Relaxed structures from a DFT study of interstitial O at the As core of the Lomer edge dislocation in GaAs (F-43m)

They can include metastable forms and reference structures, such as a clean host or a free molecule. Learned potentials proposed many of the starting structures, and made any amorphous part.

The defect in the dipole's cell (As280Ga280O, charge -3, net moment 1 μB), relaxed in r2SCAN:
561
Lattice="19.9079 -20.1493 -2.0116 19.9108 20.1493 1.9971 0 0 16.0337" pbc="T T T"
Ga 19.97 -17.99 -0.002
As 22.066 -16.556 -0.011
As 18.127 -16.46 -0.017
Ga 24.44 -12.288 -0.015
Ga 20.458 -12.236 -0.01
Ga 16.549 -12.149 -0.004
Ga 12.633 -11.989 -0.004
As 26.512 -10.899 -0.02
As 18.535 -10.756 -0.007
As 22.467 -10.804 -0.01
As 10.617 -10.68 -0.004
As 14.64 -10.684 -0.006
Ga 8.632 -6.678 -0.003
Ga 12.599 -6.678 -0.005
Ga 16.502 -6.566 -0.006
Ga 20.377 -6.475 -0.008
Ga 24.396 -6.467 -0.011
Ga 28.528 -6.355 -0.012
Ga 32.513 -6.338 0
As 10.615 -5.366 -0.004
As 6.727 -5.226 -0.003
As 14.505 -5.227 -0.005
As 18.358 -5.039 -0.006
As 22.324 -5.028 -0.008
As 26.366 -4.986 -0.008
As 34.686 -4.983 -0.012
Ga 9.4 -1.24 -0.004
Ga 11.834 -1.24 -0.004
Ga 5.554 -0.821 -0.001
Ga 15.678 -0.821 -0.006
Ga 1.54 -0.734 0.002
Ga 19.69 -0.739 -0.008
Ga 23.728 -0.7 -0.006
Ga 37.314 -0.693 -0.008
Ga 27.772 -0.631 -0.017
Ga 33.301 -0.606 -0.037
As 30.504 -4.793 0.121
As 32.861 -2.085 1.858
As 19.579 -19.389 1.996
Ga 18.327 -15.069 1.997
Ga 22.274 -15.135 1.995
As 24.358 -13.736 1.994
As 20.355 -13.649 1.997
As 16.477 -13.527 1.998
Ga 18.536 -9.362 1.997
Ga 22.468 -9.36 1.995
Ga 26.503 -9.414 1.982
Ga 10.616 -9.338 2
Ga 14.629 -9.339 1.999
As 8.606 -8.021 2.001
As 12.625 -8.021 1.999
As 16.579 -7.936 1.998
As 20.474 -7.901 1.996
As 24.472 -7.931 1.994
As 28.492 -7.913 1.967
Ga 10.616 -4.033 2
Ga 6.844 -3.864 2.001
Ga 14.388 -3.865 1.999
Ga 18.159 -3.624 1.998
Ga 22.122 -3.595 1.997
Ga 26.198 -3.525 1.992
Ga 34.856 -3.515 1.988
As 8.793 -2.515 2
As 12.44 -2.517 2
As 5.123 -2.213 2.003
As 16.108 -2.214 1.999
As 20.04 -2.145 1.997
As 24.039 -2.119 2
As 37.002 -2.093 2.009
As 28.138 -2.007 1.985
Ga 8.194 1.911 2.001
Ga 13.048 1.911 1.999
Ga 4.07 2.105 2.003
Ga 17.175 2.103 1.996
Ga 21.188 2.15 1.998
Ga 25.108 2.212 2.002
Ga 32.29 2.625 1.997
Ga 28.793 2.675 1.996
As 10.622 3.106 2
As 6.255 3.47 2.001
As 14.989 3.469 1.998
As 19.093 3.587 1.998
As 23.055 3.653 1.995
As 26.767 3.929 1.991
As 34.304 3.911 1.991
As 30.556 4.243 1.999
Ga 8.609 7.717 1.998
Ga 12.632 7.719 1.998
Ga 16.706 7.863 1.997
Ga 20.691 7.909 1.997
Ga 24.594 8.004 1.996
Ga 28.515 8.157 1.996
As 10.619 9.238 1.996
As 14.633 9.255 1.995
As 18.681 9.343 1.998
As 22.608 9.396 1.996
As 26.507 9.463 1.995
Ga 24.64 13.585 1.995
Ga 16.747 13.685 1.995
Ga 20.761 13.681 1.999
As 18.815 15.13 2.003
As 22.784 15.112 1.997
Ga 36.017 2.235 2.068
Ga 30.493 -3.177 2.357
Ga 19.971 -17.99 3.994
As 22.066 -16.556 4
As 18.127 -16.46 4.012
Ga 24.443 -12.284 3.999
Ga 20.458 -12.236 4.003
Ga 16.549 -12.149 4
Ga 12.633 -11.989 4.003
As 26.514 -10.892 3.998
As 18.535 -10.756 4.002
As 22.467 -10.804 4.002
As 10.617 -10.68 4.004
As 14.64 -10.684 4.003
Ga 8.631 -6.678 4.005
Ga 12.598 -6.678 4.003
Ga 16.5 -6.566 4.003
Ga 20.374 -6.476 4.001
Ga 24.393 -6.467 3.999
Ga 28.45 -6.476 3.998
Ga 32.563 -6.446 3.997
As 10.615 -5.366 4.005
As 6.726 -5.226 4.005
As 14.504 -5.227 4.003
As 30.483 -5.066 3.997
As 18.355 -5.039 4.002
As 22.319 -5.029 4
As 26.364 -4.989 4
As 34.667 -4.976 3.995
O 30.662 -2.055 3.997
Ga 9.402 -1.24 4.004
Ga 11.835 -1.241 4.005
Ga 32.307 -1.102 3.998
Ga 5.561 -0.819 4.006
Ga 15.676 -0.82 4.003
Ga 1.552 -0.727 4.008
Ga 19.686 -0.737 4.001
Ga 23.725 -0.691 4.001
Ga 27.808 -0.627 3.998
Ga 37.277 -0.606 3.993
As 7.759 0.53 4.006
As 13.48 0.529 4.003
As 3.696 0.703 4.008
As 17.548 0.699 4.001
As 21.577 0.75 4.002
As 25.602 0.835 3.999
As 35.412 0.898 3.995
As 31.756 1.277 3.996
As 29.264 1.352 3.999
Ga 10.622 4.634 4.004
Ga 6.415 4.914 4.006
Ga 14.828 4.913 4.002
Ga 18.879 5.01 4.003
Ga 22.837 5.062 4
Ga 26.68 5.295 3.999
Ga 34.371 5.283 3.995
Ga 30.536 5.552 3.997
As 8.59 6.212 4.004
As 12.652 6.213 4.003
As 16.793 6.411 4.003
As 20.803 6.487 4.001
As 24.665 6.627 4
As 28.525 6.82 3.998
As 32.539 6.828 3.997
Ga 10.616 10.743 4.003
Ga 14.635 10.746 3.997
Ga 18.673 10.791 4.002
Ga 22.605 10.791 4.001
Ga 26.514 10.81 3.999
As 12.638 12.248 3.986
As 16.668 12.223 4.003
As 24.564 12.213 3.999
As 20.666 12.252 4.001
Ga 22.98 16.528 4.001
Ga 19.005 16.573 4.008
As 21.1 18.009 4.004
Ga 30.493 -3.177 5.638
Ga 36.017 2.235 5.922
As 19.56 -19.394 5.998
Ga 18.321 -15.07 6.014
Ga 22.27 -15.137 6.005
As 20.352 -13.652 6.011
As 24.356 -13.737 6.005
As 16.478 -13.522 6.006
Ga 18.535 -9.362 6.006
Ga 22.468 -9.359 6.006
Ga 26.503 -9.413 6.014
Ga 10.616 -9.338 6.008
Ga 14.628 -9.338 6.007
As 8.606 -8.021 6.01
As 12.624 -8.021 6.008
As 16.579 -7.936 6.007
As 20.474 -7.901 6.006
As 24.472 -7.93 6.005
As 28.493 -7.913 6.029
Ga 10.616 -4.032 6.009
Ga 6.844 -3.863 6.01
Ga 14.388 -3.865 6.008
Ga 18.159 -3.624 6.006
Ga 22.122 -3.594 6.003
Ga 26.198 -3.525 6.007
Ga 34.857 -3.515 6.002
As 8.793 -2.515 6.009
As 12.44 -2.516 6.009
As 5.123 -2.213 6.01
As 16.108 -2.214 6.007
As 20.04 -2.144 6.005
As 24.039 -2.119 6.003
As 37.002 -2.093 5.978
As 28.138 -2.006 6.012
Ga 8.194 1.912 6.01
Ga 13.048 1.912 6.008
Ga 4.071 2.106 6.012
Ga 17.175 2.103 6.005
Ga 21.188 2.149 6.006
Ga 25.108 2.212 5.996
Ga 32.29 2.625 5.994
Ga 28.793 2.674 6.003
As 10.622 3.106 6.009
As 6.255 3.471 6.011
As 14.989 3.469 6.007
As 19.093 3.587 6.008
As 23.055 3.653 6.005
As 26.768 3.929 6.008
As 34.304 3.912 6
As 30.556 4.244 5.996
Ga 8.606 7.718 6.01
Ga 12.633 7.72 6.009
Ga 16.704 7.866 6.008
Ga 20.69 7.909 6.005
Ga 24.594 8.004 6.004
Ga 28.515 8.157 6
As 10.618 9.235 6.009
As 14.631 9.26 6.009
As 18.68 9.343 6.006
As 22.608 9.396 6.005
As 26.507 9.463 6.003
Ga 24.64 13.585 6.003
Ga 16.737 13.694 6.007
Ga 20.76 13.68 6.006
As 18.814 15.128 6.006
As 22.783 15.112 6.004
As 32.862 -2.086 6.137
As 30.504 -4.793 7.873
Ga 19.952 -18 8.005
As 22.05 -16.562 8.007
As 18.089 -16.492 8.01
Ga 24.438 -12.288 8.012
Ga 20.456 -12.236 8.014
Ga 16.547 -12.146 8.009
Ga 12.632 -11.988 8.012
As 26.511 -10.899 8.015
As 18.534 -10.755 8.011
As 22.466 -10.804 8.012
As 10.616 -10.679 8.013
As 14.638 -10.682 8.012
Ga 8.632 -6.678 8.014
Ga 12.599 -6.678 8.012
Ga 16.501 -6.565 8.011
Ga 20.376 -6.474 8.01
Ga 24.396 -6.466 8.009
Ga 28.528 -6.354 8.008
Ga 32.514 -6.338 7.993
As 10.615 -5.366 8.013
As 6.727 -5.226 8.014
As 14.505 -5.227 8.012
As 18.358 -5.038 8.01
As 22.323 -5.028 8.007
As 26.367 -4.985 8.008
As 34.686 -4.982 8.002
Ga 9.4 -1.239 8.013
Ga 11.834 -1.24 8.013
Ga 5.554 -0.82 8.015
Ga 15.678 -0.821 8.011
Ga 1.54 -0.734 8.014
Ga 19.69 -0.738 8.01
Ga 23.728 -0.7 8.01
Ga 37.314 -0.692 7.995
Ga 27.771 -0.631 8.013
Ga 33.302 -0.606 8.031
As 7.754 0.529 8.014
As 13.481 0.529 8.012
As 3.685 0.7 8.015
As 17.55 0.699 8.009
As 21.582 0.749 8.011
As 25.599 0.84 8.01
As 35.469 0.873 7.975
As 29.278 1.321 8.003
As 31.775 1.321 8.01
Ga 10.621 4.634 8.014
Ga 6.413 4.913 8.016
Ga 14.827 4.913 8.012
Ga 18.879 5.01 8.012
Ga 22.837 5.063 8.008
Ga 26.677 5.298 8.01
Ga 34.374 5.29 7.994
Ga 30.537 5.552 7.996
As 8.589 6.212 8.015
As 12.652 6.213 8.013
As 16.793 6.411 8.013
As 20.803 6.487 8.009
As 24.663 6.63 8.01
As 28.525 6.82 8.003
As 32.539 6.829 8.005
Ga 10.616 10.743 8.015
Ga 14.635 10.746 8.021
Ga 18.673 10.792 8.009
Ga 22.605 10.791 8.009
Ga 26.514 10.81 8.007
As 12.637 12.248 8.032
As 16.668 12.223 8.011
As 24.564 12.213 8.007
As 20.666 12.252 8.009
Ga 22.98 16.528 8.008
Ga 19.005 16.573 8.005
As 21.101 18.009 8.006
As 19.556 -19.397 10.013
Ga 18.306 -15.087 10.014
Ga 22.263 -15.141 10.013
As 20.34 -13.661 10.014
As 24.35 -13.741 10.014
As 16.478 -13.52 10.015
Ga 18.536 -9.361 10.015
Ga 22.471 -9.357 10.014
Ga 26.515 -9.393 10.01
Ga 30.529 -9.393 10.011
Ga 10.615 -9.338 10.017
Ga 14.629 -9.337 10.016
As 8.606 -8.021 10.018
As 12.624 -8.02 10.016
As 16.58 -7.935 10.016
As 20.476 -7.9 10.014
As 24.475 -7.926 10.013
As 28.513 -7.878 10.004
Ga 10.616 -4.032 10.017
Ga 6.843 -3.863 10.018
Ga 14.39 -3.864 10.016
Ga 18.166 -3.623 10.014
Ga 22.138 -3.594 10.011
Ga 26.236 -3.521 10.007
Ga 34.824 -3.519 10.003
Ga 30.529 -3.419 9.954
As 8.793 -2.515 10.017
As 12.441 -2.516 10.017
As 5.121 -2.214 10.019
As 16.113 -2.214 10.015
As 20.051 -2.145 10.013
As 24.062 -2.119 10.014
As 36.992 -2.111 10.004
As 28.222 -2.021 10.009
As 32.843 -2.017 10.011
Ga 8.188 1.911 10.019
Ga 13.048 1.911 10.017
Ga 4.059 2.102 10.02
Ga 17.175 2.102 10.014
Ga 21.189 2.148 10.015
Ga 25.106 2.212 10.014
Ga 35.945 2.211 9.999
Ga 28.794 2.66 10.007
Ga 32.262 2.667 10.007
As 10.619 3.106 10.018
As 6.247 3.469 10.019
As 14.989 3.469 10.016
As 19.094 3.587 10.017
As 23.054 3.655 10.014
As 26.77 3.923 10.012
As 34.285 3.928 10.007
As 30.525 4.265 10.009
Ga 8.608 7.717 10.021
Ga 12.632 7.719 10.019
Ga 16.706 7.864 10.019
Ga 20.691 7.909 10.013
Ga 24.593 8.005 10.014
Ga 28.515 8.157 10.007
As 10.619 9.238 10.022
As 14.633 9.256 10.022
As 18.68 9.343 10.014
As 22.608 9.397 10.014
As 26.507 9.463 10.01
Ga 24.641 13.584 10.012
Ga 16.747 13.685 10.019
Ga 20.761 13.682 10.012
As 18.815 15.13 10.009
As 22.785 15.111 10.012
Ga 19.951 -18.001 12.02
As 22.049 -16.563 12.016
As 18.088 -16.492 12.018
Ga 24.443 -12.282 12.014
Ga 20.457 -12.237 12.014
Ga 16.547 -12.146 12.02
Ga 12.632 -11.988 12.021
As 26.518 -10.886 12.014
As 18.535 -10.755 12.018
As 22.466 -10.804 12.015
As 10.616 -10.68 12.022
As 14.638 -10.682 12.019
Ga 8.632 -6.678 12.022
Ga 12.6 -6.678 12.021
Ga 16.503 -6.565 12.02
Ga 20.379 -6.474 12.018
Ga 24.4 -6.463 12.016
Ga 28.496 -6.388 12.015
Ga 32.563 -6.389 12.014
As 10.616 -5.366 12.021
As 6.727 -5.226 12.022
As 14.506 -5.227 12.02
As 18.36 -5.038 12.019
As 22.327 -5.027 12.016
As 26.373 -4.976 12.017
As 34.684 -4.976 12.012
As 30.531 -4.861 12.014
Ga 9.399 -1.239 12.021
Ga 11.834 -1.24 12.021
Ga 5.552 -0.821 12.023
Ga 15.68 -0.821 12.019
Ga 1.538 -0.738 12.025
Ga 19.694 -0.739 12.018
Ga 23.736 -0.699 12.019
Ga 37.317 -0.695 12.01
Ga 27.804 -0.641 12.015
Ga 33.253 -0.64 12.014
As 7.752 0.528 12.022
As 13.482 0.528 12.02
As 3.681 0.698 12.025
As 17.553 0.698 12.018
As 21.587 0.748 12.019
As 25.613 0.834 12.016
As 35.443 0.839 12.012
As 29.282 1.327 12.016
As 31.775 1.329 12.012
Ga 10.62 4.633 12.023
Ga 6.41 4.911 12.024
Ga 14.827 4.912 12.02
Ga 18.879 5.01 12.021
Ga 22.835 5.064 12.017
Ga 26.681 5.294 12.016
Ga 34.374 5.295 12.012
Ga 30.527 5.561 12.014
As 8.587 6.21 12.024
As 12.651 6.212 12.023
As 16.793 6.411 12.023
As 20.802 6.488 12.017
As 24.665 6.627 12.017
As 28.518 6.829 12.015
As 32.535 6.829 12.013
Ga 14.627 10.762 12.018
Ga 18.676 10.788 12.019
Ga 22.605 10.793 12.017
Ga 26.516 10.808 12.016
As 16.672 12.221 12.021
As 24.565 12.212 12.016
As 12.628 12.281 12.007
As 20.665 12.253 12.017
Ga 22.977 16.527 12.016
Ga 19.005 16.56 12.016
As 21.094 18.007 12.016
As 19.56 -19.394 14.027
Ga 18.32 -15.071 14.014
Ga 22.269 -15.138 14.017
As 20.351 -13.652 14.016
As 24.355 -13.739 14.015
As 16.478 -13.522 14.023
Ga 18.537 -9.362 14.022
Ga 22.47 -9.359 14.019
Ga 26.515 -9.394 14.018
Ga 30.529 -9.393 14.017
Ga 10.616 -9.338 14.026
Ga 14.629 -9.338 14.024
As 8.607 -8.021 14.027
As 12.625 -8.021 14.025
As 16.58 -7.936 14.023
As 20.476 -7.9 14.022
As 24.475 -7.928 14.018
As 28.513 -7.879 14.024
Ga 10.616 -4.032 14.026
Ga 6.843 -3.863 14.026
Ga 14.39 -3.864 14.025
Ga 18.166 -3.624 14.023
Ga 22.138 -3.594 14.022
Ga 26.236 -3.521 14.026
Ga 34.823 -3.519 14.021
As 8.793 -2.515 14.025
As 12.441 -2.516 14.025
As 5.121 -2.214 14.028
As 16.113 -2.215 14.024
As 20.051 -2.145 14.022
As 24.062 -2.119 14.023
As 36.992 -2.111 14.017
As 28.222 -2.021 14.021
As 32.842 -2.017 14.015
Ga 8.188 1.91 14.027
Ga 13.048 1.91 14.024
Ga 4.059 2.101 14.029
Ga 17.176 2.102 14.022
Ga 21.19 2.147 14.023
Ga 25.107 2.212 14.018
Ga 35.944 2.211 14.025
Ga 28.794 2.66 14.026
Ga 32.262 2.667 14.018
As 10.619 3.104 14.025
As 6.247 3.467 14.027
As 14.989 3.468 14.024
As 19.095 3.585 14.024
As 23.054 3.655 14.02
As 26.77 3.923 14.021
As 34.285 3.928 14.018
As 30.525 4.265 14.02
Ga 8.609 7.722 14.025
Ga 12.632 7.723 14.025
Ga 16.701 7.87 14.024
Ga 20.692 7.907 14.022
Ga 24.593 8.006 14.02
Ga 28.515 8.156 14.024
As 10.62 9.244 14.025
As 14.626 9.269 14.025
As 18.682 9.341 14.023
As 22.607 9.397 14.021
As 26.507 9.463 14.022
Ga 24.641 13.584 14.02
Ga 16.749 13.687 14.024
Ga 20.763 13.678 14.022
As 18.817 15.127 14.023
As 22.784 15.112 14.021
Ga 30.529 -3.42 14.074
As 7.754 0.529 16.031
As 13.481 0.528 16.029
As 3.685 0.7 16.034
As 17.551 0.699 16.026
As 21.583 0.748 16.028
As 25.599 0.84 16.022
As 35.469 0.873 16.05
As 29.278 1.321 16.03
As 31.775 1.321 16.015
Ga 10.621 4.634 16.028
Ga 6.413 4.912 16.03
Ga 14.828 4.912 16.027
Ga 18.879 5.01 16.027
Ga 22.837 5.063 16.026
Ga 26.677 5.298 16.023
Ga 34.374 5.289 16.03
Ga 30.537 5.552 16.033
As 8.589 6.212 16.028
As 12.652 6.213 16.027
As 16.793 6.411 16.026
As 20.803 6.487 16.026
As 24.663 6.63 16.024
As 28.526 6.82 16.028
As 32.539 6.829 16.022
Ga 14.628 10.762 16.033
Ga 18.676 10.788 16.026
Ga 22.605 10.792 16.026
Ga 26.514 10.81 16.025
As 16.672 12.221 16.026
As 24.564 12.214 16.025
As 12.628 12.28 16.043
As 20.666 12.253 16.028
Ga 22.977 16.527 16.026
Ga 19.004 16.56 16.03
As 21.094 18.007 16.028
